Computed values

wurtzite AlN [P63mc], Ge on Al's site next to a vacancy of N, net spin 0 μB at charge 0 and 1 μB at charge -1, in a metastable form at charge 0 by DD-r2SCAN + one-dimensional multiphonon theory with HSE06 coupling (remark: one charge is never the lowest (negative U); from an extrapolated curve; other routes probably dominate; such values missed their lab check badly, and real capture can be far faster) => direct multiphonon capture cross-section at 300 K (electron capture at charge 0) 1.6e-18 cm²
Ge (germanium), substitutional Al impurity paired with a substitutional N impurity (Al_Ge–N_Ge), net magnetization 1 μB (q = -1), 0 μB (q = -2) by HISS + one-dimensional multiphonon theory with HSE06 coupling (remark: one charge is never the lowest (negative U); such values missed their lab check badly, and real capture can be far faster) => direct multiphonon capture cross-section at 300 K (electron capture at charge -1) 6.7e-15 cm²
ordered Hf₀.₅Zr₀.₅O₂ [Pc], Au-for-Hf substitution (Au_Hf), net magnetization 0 μB (q = -1), 1 μB (q = -2) by HSE06 + one-dimensional multiphonon theory (remark: the host also self-traps holes; other routes probably dominate; depends on where the coupling is taken; such values missed their lab check badly, and real capture can be far faster) => direct multiphonon capture cross-section at 300 K (hole capture at charge -2) 9e-21 cm², direct multiphonon capture cross-section at 150 K (hole capture at charge -2) 2.7e-21 cm², direct multiphonon capture cross-section at 450 K (hole capture at charge -2) 5.3e-20 cm², direct multiphonon capture coefficient at 300 K (hole capture at charge -2) 6.6e-14 cm³/s, activation energy of the capture cross-section near 300 K (hole capture at charge -2) 0.09 eV
Si (silicon), substitutional Ge impurity paired with a Si self-interstitial (Ge_Si–Siᵢ), total magnetic moment 1 μB for q = +1 and 0 μB for q = 0, metastable configuration at q = +1 by DD-r2SCAN + one-dimensional multiphonon theory with HSE06 coupling (remark: it has rearranged away from the named sites; one charge is never the lowest (negative U); one vibration describes it poorly; from an extrapolated curve; such values missed their lab check badly, and real capture can be far faster) => direct multiphonon capture cross-section at 300 K (hole capture at charge 0) 3.9e-14 cm²
o-hafnium oxide [Pca2₁], Al-for-Hf substitution (Al_Hf), net magnetization 2 μB (q = +1), 1 μB (q = 0) by r2SCAN + one-dimensional multiphonon theory with HSE06 coupling (remark: the same atoms are lower as another defect; one charge would lose its carrier to a band; from an extrapolated curve; such values missed their lab check badly, and real capture can be far faster) => direct multiphonon capture cross-section at 300 K (hole capture at charge 0) 4.8e-19 cm²
3C-silicon carbide [F-43m], Mg-for-Si substitution (Mg_Si), net magnetization 1 μB (q = -1), 0 μB (q = -2) by HSE06 + one-dimensional multiphonon theory (remark: such values missed their lab check badly, and real capture can be far faster) => direct multiphonon capture cross-section at 300 K (electron capture at charge -1) 5.6e-20 cm², direct multiphonon capture cross-section at 150 K (electron capture at charge -1) 1.4e-20 cm², direct multiphonon capture cross-section at 450 K (electron capture at charge -1) 1.3e-19 cm², direct multiphonon capture coefficient at 300 K (electron capture at charge -1) 1.2e-12 cm³/s, activation energy of the capture cross-section near 300 K (electron capture at charge -1) 0.05 eV
zircon (ZrSiO₄), La-for-Zr substitution (La_Zr), net magnetization 2 μB (q = +1), 1 μB (q = 0) by HISS + one-dimensional multiphonon theory with HSE06 coupling (remark: the carrier changes its orbital on the way; from an extrapolated curve; such values missed their lab check badly, and real capture can be far faster) => direct multiphonon capture cross-section at 300 K (hole capture at charge 0) 1.3e-15 cm²
cubic ceria, Sc-for-Ce substitution (Sc_Ce), net magnetization 1 μB (q = 0), 0 μB (q = -1) by DD-r2SCAN + one-dimensional multiphonon theory with HSE06 coupling (remark: from an extrapolated curve; such values missed their lab check badly, and real capture can be far faster) => direct multiphonon capture cross-section at 300 K (electron capture at charge 0) 4.1e-20 cm²
GaSb (gallium antimonide), vacancy on the Ga sublattice (V_Ga), net magnetization 1 μB (q = -2), 0 μB (q = -3) by HISS + one-dimensional multiphonon theory with HSE06 coupling (remark: from an extrapolated curve; other routes probably dominate; such values missed their lab check badly, and real capture can be far faster) => direct multiphonon capture cross-section at 300 K (hole capture at charge -3) 2.2e-22 cm²
beta-Ga2O3 [C2/m], N on O's site next to a vacancy of O, on the O site with 4 Ga neighbours at a mean 2.01 Å and the O site with 3 Ga neighbours at a mean 1.87 Å, net spin 1 μB at charge +2 and 0 μB at charge +1, in a metastable form at charge +1 by HISS + one-dimensional multiphonon theory with HSE06 coupling (remark: other routes probably dominate; such values missed their lab check badly, and real capture can be far faster) => direct multiphonon capture cross-section at 300 K (electron capture at charge +2) 8e-18 cm²
zinc-blende AlAs [F-43m], vacancy of Al, net spin 2 μB at charge -1 and 1 μB at charge -2 by HISS + one-dimensional multiphonon theory with HSE06 coupling (remark: the spin is unsure; from an extrapolated curve; such values missed their lab check badly, and real capture can be far faster) => direct multiphonon capture cross-section at 300 K (electron capture at charge -1) 2.3e-22 cm²
InGaZnO₄ (IGZO) [P2/m], F-for-O substitution paired with a F interstitial defect (F_O–Fᵢ), ordered cation arrangement, at the O site with 2 Ga and 2 Zn nearest neighbours, mean distance 1.99 Å, net magnetization 2 μB in charge state +2 and 1 μB in charge state +1, metastable structure in charge state +1 by DD-r2SCAN + one-dimensional multiphonon theory with HSE06 coupling (remark: from an extrapolated curve; other routes probably dominate; such values missed their lab check badly, and real capture can be far faster) => direct multiphonon capture cross-section at 300 K (electron capture at charge +2) 2.7e-24 cm²
wurtzite GaN [P63mc], Ge on Ga's site next to Li on Ga's site, net spin 2 μB at charge +1 and 1 μB at charge 0 by DD-r2SCAN + one-dimensional multiphonon theory with HSE06 coupling (remark: the carrier changes its orbital on the way; from an extrapolated curve; such values missed their lab check badly, and real capture can be far faster) => direct multiphonon capture cross-section at 300 K (hole capture at charge 0) 3.2e-15 cm²
CdTe (cadmium telluride), Ta-for-Cd substitution (Ta_Cd), net magnetization 1 μB (q = +2), 2 μB (q = +1) by HISS + one-dimensional multiphonon theory with HSE06 coupling (remark: other routes probably dominate; such values missed their lab check badly, and real capture can be far faster) => direct multiphonon capture cross-section at 300 K (hole capture at charge +1) 3.5e-22 cm²
MgO (magnesium oxide), Sn-for-Mg substitution (Sn_Mg), net magnetization 0 μB (q = +2), 1 μB (q = +1) by r2SCAN + one-dimensional multiphonon theory with HSE06 coupling (remark: one charge is never the lowest (negative U); from an extrapolated curve; near or past the s-wave limit, so it only shows fast capture; such values missed their lab check badly, and real capture can be far faster) => direct multiphonon capture cross-section at 300 K (electron capture at charge +2) 3.2e-12 cm²
zinc-blende GaAs [F-43m], interstitial W, net spin 3 μB at charge +3 and 2 μB at charge +2 by HISS + one-dimensional multiphonon theory with HSE06 coupling (remark: depends on where the coupling is taken; such values missed their lab check badly, and real capture can be far faster) => direct multiphonon capture cross-section at 300 K (hole capture at charge +2) 1.2e-17 cm²
α-Al2O3 [R-3c], Au on Al's site, net spin 0 μB at charge +2 and 1 μB at charge +1 by HSE06 + one-dimensional multiphonon theory (remark: such values missed their lab check badly, and real capture can be far faster) => direct multiphonon capture cross-section at 300 K (hole capture at charge +1) 2.4e-21 cm², direct multiphonon capture cross-section at 150 K (hole capture at charge +1) 2.9e-22 cm², direct multiphonon capture cross-section at 450 K (hole capture at charge +1) 7e-21 cm², direct multiphonon capture coefficient at 300 K (hole capture at charge +1) 1.9e-14 cm³/s, activation energy of the capture cross-section near 300 K (hole capture at charge +1) 0.07 eV
antiferrodistortive strontium titanate, Cr-for-Ti substitution (Cr_Ti), net magnetization 1 μB (q = +1), 2 μB (q = 0) by HSE06 + one-dimensional multiphonon theory (remark: the carrier changes its orbital on the way; depends on the cell's size; may include a distortion of the host itself; from an extrapolated curve; such values missed their lab check badly, and real capture can be far faster) => direct multiphonon capture cross-section at 300 K (hole capture at charge 0) 7e-15 cm², direct multiphonon capture cross-section at 150 K (hole capture at charge 0) 1.1e-14 cm², direct multiphonon capture cross-section at 450 K (hole capture at charge 0) 5.3e-15 cm², direct multiphonon capture coefficient at 300 K (hole capture at charge 0) 4.6e-08 cm³/s, activation energy of the capture cross-section near 300 K (hole capture at charge 0) -0.02 eV
rutile titanium dioxide, Mg-for-Ti substitution (Mg_Ti), net magnetization 1 μB (q = -1), 0 μB (q = -2) by HISS + one-dimensional multiphonon theory with HSE06 coupling (remark: one charge is never the lowest (negative U); depends on the cell's size; other routes probably dominate; such values missed their lab check badly, and real capture can be far faster) => direct multiphonon capture cross-section at 300 K (electron capture at charge -1) 3.8e-23 cm²
low quartz (silica), C-for-O substitution paired with a P-for-Si substitution (C_O–P_Si), net magnetization 1 μB (q = 0), 0 μB (q = -1) by DD-r2SCAN + one-dimensional multiphonon theory with HSE06 coupling (remark: depends on where the coupling is taken; such values missed their lab check badly, and real capture can be far faster) => direct multiphonon capture cross-section at 300 K (electron capture at charge 0) 4.1e-23 cm²
GaP (gallium phosphide), Cu-for-Ga substitution (Cu_Ga), net magnetization 1 μB (q = -1), 0 μB (q = -2) by HISS + one-dimensional multiphonon theory with HSE06 coupling (remark: from an extrapolated curve; other routes probably dominate; such values missed their lab check badly, and real capture can be far faster) => direct multiphonon capture cross-section at 300 K (hole capture at charge -2) 1.9e-23 cm²
bixbyite In2O3 [Ia-3], interstitial H next to interstitial O, net spin 1 μB at charge 0 and 0 μB at charge -1 by r2SCAN + one-dimensional multiphonon theory with HSE06 coupling (remark: one charge is never the lowest (negative U); the host also self-traps holes; from an extrapolated curve; near or past the s-wave limit, so it only shows fast capture; such values missed their lab check badly, and real capture can be far faster) => direct multiphonon capture cross-section at 300 K (hole capture at charge -1) 4.1e-13 cm²
rutile tin dioxide, Mo-for-Sn substitution (Mo_Sn), net magnetization 0 μB (q = +2), 1 μB (q = +1) by HSE06 + one-dimensional multiphonon theory (remark: other routes probably dominate; depends on where the coupling is taken; such values missed their lab check badly, and real capture can be far faster) => direct multiphonon capture cross-section at 300 K (hole capture at charge +1) 4.5e-21 cm², direct multiphonon capture cross-section at 150 K (hole capture at charge +1) 4e-22 cm², direct multiphonon capture cross-section at 450 K (hole capture at charge +1) 1.4e-20 cm², direct multiphonon capture coefficient at 300 K (hole capture at charge +1) 4.4e-14 cm³/s, activation energy of the capture cross-section near 300 K (hole capture at charge +1) 0.08 eV
C (carbon) [Fd-3m], substitutional Zr impurity (Zr_C), net magnetization 1 μB (q = +1), 0 μB (q = 0) by HISS + one-dimensional multiphonon theory with HSE06 coupling (remark: from an extrapolated curve; such values missed their lab check badly, and real capture can be far faster) => direct multiphonon capture cross-section at 300 K (hole capture at charge 0) 3.8e-16 cm²